DFT results

| Crystal | Space group | Case | Functional | Calculated band-gap energy [eV] |
|---|---|---|---|---|
| orthorhombic B2NP | Pmn21 | -2.25% strain along the [010] axis, no transverse cell relaxation | r2SCAN0 | 2.2 |
| Cd3Zn3O2Te4 | Cm | - | r2SCAN | 0.0 |